Q: What does DFT-LDA give for In_Sb in Hf₃Ti₇Ga₃Sb₃ (space group P6̄2m) (on 1 of 6 sublattice sites) (remark: doubtful: it includes the strain energy of another functional's geometry)?
A: The energy of substitution is 1.31 eV.

Q: What does PET-OMat-S (machine-learned potential) give for Fe_Pd (site 2 of 2) in TiAl3-type Pd₃In (space group I4/mmm) (on 1 of 24 sublattice sites)?
A: The energy of substitution is 0.96 eV.

Task: estimate the DFT (r2SCAN) result for Rh_Ir in honeycomb Li₂IrO₃ (on 1 of 6 sublattice sites) (remark: doubtful).
Answer: energy of substitution -0.21 eV

Task: estimate the PET-OMat-S (machine-learned potential) result for S_As (site 1 of 4) in CdIn₄As₄Se (space group R3m) (on 1 of 16 sublattice sites).
Answer: energy of substitution -0.67 eV

Task: estimate the DFT (r2SCAN) result for Hf_Zr in ZrPdAs (space group P31m) (on 1 of 9 sublattice sites).
Answer: energy of substitution 0.44 eV

Task: estimate the DFT (PBEsol) result for P_Se (site 1 of 2) in Zn₃Se₂Te (space group P3m1) (on 1 of 8 sublattice sites).
Answer: energy of substitution 1.48 eV

Q: What does N12 give for Mg_Ga in MAX-phase Nb₂GaC (on 1 of 8 sublattice sites) (remark: doubtful: it includes the strain energy of another functional's geometry)?
A: The energy of substitution is 1.25 eV.

Q: What does DFT (r2SCAN) give for Al_Si in K₂SiP₂ (space group Ibam) (on 1 of 6 sublattice sites)?
A: The energy of substitution is 0.10 eV.

Q: What does r²SCAN+SOC give for In_Pd (next to 8 Ag and 4 Pd) in Pd₄Ag₅ (space group C2/m) (on 1 of 16 sublattice sites) (remark: doubtful: it includes the strain energy of another functional's geometry)?
A: The energy of substitution is -0.94 eV.

Task: estimate the DFT-LDA result for a substitutional vanadium impurity at the Ru site in Ru₂Al₃ (space group I4/mmm) (on 1 of 10 sublattice sites) (remark: doubtful: it includes the strain energy of another functional's geometry).
Answer: energy of substitution 1.63 eV

Task: estimate the r²SCAN+rVV10 result for Ir substituting for Os in OsSbTe (space group P21/c) (1 in 16).
Answer: energy of substitution -0.30 eV

Task: estimate the DFT (PBEsol) result for In_Sn in La₉ScSn₂ (space group P4/mmm) (on 1 of 4 sublattice sites).
Answer: energy of substitution 0.74 eV

Task: estimate the DFT (r2SCAN) result for Ge_Ga in Mn₃Ga (space group P2₁/m) (on 1 of 8 sublattice sites) (remark: doubtful: the cell isn't fully relaxed).
Answer: energy of substitution 0.21 eV

Task: estimate the DFT (r2SCAN) result for Al_Ge in SrLaAuGe (space group F4̄3m) (on 1 of 8 sublattice sites).
Answer: energy of substitution 1.19 eV

Task: estimate the DFT-LDA result for Br substituting for Se (site 1 of 6) in a sheet of WMo4S4Se6 (1 in 12) (remark: doubtful: it includes the strain energy of another functional's geometry).
Answer: energy of substitution 0.81 eV

Q: What does SevenNet-l3i5 (machine-learned potential) give for Au substituting for Cd in CdGe2O5 (space group P-1) (1 in 4)?
A: The energy of substitution is 3.45 eV.

Task: estimate the DFT (PBEsol) result for S_O (next to 2 Ir) in Ca₂Ir₂O₇ (space group I4₁/amd) (on 1 of 28 sublattice sites).
Answer: energy of substitution 2.65 eV

Task: estimate the DFT (PBEsol) result for P_Te in CuInSTe (space group Cc) (on 1 of 8 sublattice sites).
Answer: energy of substitution 0.56 eV

Q: What does DFT (PBEsol) give for Na_Ba in tetragonal BaMoO₄ (on 1 of 4 sublattice sites)?
A: The energy of substitution is 5.82 eV.

Task: estimate the SCAN+rVV10 result for Bi substituting for S (site 2 of 2) in 4H-ZnS (space group P63mc) (1 in 16) (remark: doubtful: it includes the strain energy of another functional's geometry).
Answer: energy of substitution 4.02 eV

Q: What does DFT (PBEsol) give for Fe_V (10-fold site) in SrV₃O₇ (space group Pmmn) (on 1 of 12 sublattice sites)?
A: The energy of substitution is 3.61 eV.

Task: estimate the r²SCAN+D3(BJ) result for Ga_Cd (site 2 of 3) in ordered Cd₀.₆Zn₀.₄S (space group Cm) (on 1 of 9 sublattice sites) (remark: doubtful).
Answer: energy of substitution 0.99 eV

Q: What does DFT (r2SCAN) give for Si_As in Ga₆P₄AsSb (space group Pm) (on 1 of 4 sublattice sites)?
A: The energy of substitution is 1.26 eV.

Task: estimate the optB86b-vdW result for Au substituting for Mg in Mg2Ag5Cu (space group Pbam) (1 in 8) (remark: doubtful: it includes the strain energy of another functional's geometry).
Answer: energy of substitution 0.39 eV

Q: What does r²SCAN+SOC give for As substituting for Si in ZrPdSi (space group Pnma) (1 in 8)?
A: The energy of substitution is -0.12 eV.

Task: estimate the hybrid DFT (HSE06) result for In_Ca (site 2 of 3) in SrCa₃Hf₄O₁₂ (space group Pm) (on 1 of 6 sublattice sites).
Answer: energy of substitution 5.36 eV

Q: What does r²SCAN+D3(BJ) give for O_N in Sc₂TiSnN (space group P4/mmm) (on 1 of 6 sublattice sites)?
A: The energy of substitution is -1.62 eV.

Q: What does MACE-MPA-0 (machine-learned potential) give for Co_Ir in RuIr₃ (space group P6₃/mmc) (on 1 of 18 sublattice sites)?
A: The energy of substitution is 0.03 eV.

Task: estimate the hybrid DFT (HSE06) result for Ga_Al in NbRu₃Al₂ (space group P4/mmm) (on 1 of 8 sublattice sites).
Answer: energy of substitution 0.72 eV

Task: estimate the MACE-MPA-0 (machine-learned potential) result for Hf_Ca in CaMg₂Au₂ (space group I4/mmm) (on 1 of 5 sublattice sites).
Answer: energy of substitution 1.95 eV

Task: estimate the DFT (r2SCAN) result for In_Zn in ordered Zr₀.₅Ti₀.₅Zn₂ (space group F4̄3m) (on 1 of 16 sublattice sites).
Answer: energy of substitution 0.43 eV

Task: estimate the DFT (PBEsol) result for Zn substituting for Pt in CrPt2Au (space group P4/mmm) (1 in 16).
Answer: energy of substitution -0.19 eV